Calculated properties

r²SCAN+rVV10 gives the ligand transfer Cl* + Al(CH3)3 → CH3* + AlCl(CH3)2, which hands CH3 to a top Zn atom (originally bonded to 4 Cl) on (100) face of ZnCl2 in the δ phase (1.82 nm^2 surface supercell) a bond distance of the new C–Zn bond in the final state of 1.94 Å. ωB97M-V/SMD//B3LYP-D4 predicts that the aqueous etch step in which HF2⁻ breaks the Si-O bond of the Al-silicate cluster Si(OH)3-OAl(OH)2(H2O) (associative pathway, 3 additional explicit waters, etchant concentration 1 mol/L) (remark: this method missed its lab check; includes the metal's uptake of water; the metal may hold too few waters; forms with a further bridge, which can be much lower, were left out) has a ΔE_elec of the reactant complex vs. separated reactants of -98.4 kJ mol⁻¹, an electronic energy of TS1 (Si–F bond formation and H transfer) relative to the separated reactants of -42.8 kJ mol⁻¹, a ΔE_el (separated reactants → INT1 adduct) of -55.8 kJ mol⁻¹, an electronic energy of TS2 (3 H transfers) relative to the separated reactants of -38.2 kJ mol⁻¹, a ΔE_el(separated reactants → adduct IM2) of -74.5 kJ mol⁻¹ and an E_elec(TS3, Si–O cleavage) − ΣE_elec(isolated reactants) of -70.3 kJ mol⁻¹. r²SCAN+rVV10 predicts that the reaction 1/2 Br2(g) → Br(surface) on Br adsorbed on clean Ge(100)-p(2×2) with tilted dimers, 1.6 atoms/nm² (1.28 nm^2 surface supercell) (remark: this method missed its lab check on metals) has a ΔE_r averaged over coverage from 0 to this value of -2.02 eV. rev-vdW-DF2 gives solid SiI4 (molecular crystal, space group Pa-3, 8 formula units per primitive cell) an average silicon–iodine bond length of 2.464 Å and a minimum intermolecular I–I distance of 4.10 Å.